DFT results

1. amorphous InGaZnO4 with a low mass density of 4.75 g cm⁻³, In atom (bonded to 5 O; 3.56 Å from the defect) at an O vacancy holding one H (charge +1; as H on metal; the missing O was bonded to 1 In and 3 Zn; nearest metals Zn at 1.9 Å, In at 1.9 Å, Zn at 2.0 Å, Zn at 3.1 Å and Zn at 3.2 Å): DFT-r2SCAN (remark: such values missed their lab check, which had only other elements; a learned potential made the glass; the sign means little, as η is near 1) ¹¹⁵In NMR quadrupolar coupling parameter C_Q 242 MHz, ηQ 0.91